Calculated properties

Compound  Symmetry  Theory  Result
Cu1 K1 O3  Pm$\bar{3}$m  r²SCAN  rms Fermi velocity 3.03 10⁵ m/s
Au3 I1 O1  R3m  r2SCAN+rVV10  theoretical E$_{gap}$ 1.34 eV
TlAs4O6(N3)  P6/mmm  r2SCAN+rVV10  magnetic moment per atom 0.00 μB/atom
Sb1 Sn1 Te2  R$\bar{3}$m  r²SCAN  width of the energy window where the principal components of Re ε differ in sign 0.00 eV; C* value in CIELAB colour space 2; L* 92; a* (+ red, − green) 1; color coordinate b* -1; lowest plasma energy E$_p$ over electric-field directions 5.83 eV